Computed values

La3Ni3Bi4 (I-43d) by r²SCAN → calculated band gap 0.00 eV
Na2GaAlS4 (I-4) by HSE06 → calculated band gap 4.28 eV
Sr2Au7Ga (P-4m2) by HSE06 → calculated band gap 0.00 eV
ScMg2Au (P4mm) by r²SCAN → calculated band gap 0.00 eV
CsMgZn3As2P (Pmm2) by HSE06 → calculated band gap 0.95 eV
NaCrTiO4 (Imma) by HSE06 → calculated band gap 3.41 eV
C13H10ClNO2 (P-1) by r2SCAN+rVV10 → calculated band gap 2.28 eV
Cd3AsCl3 (Pnma) by HSE06 → calculated band gap 2.46 eV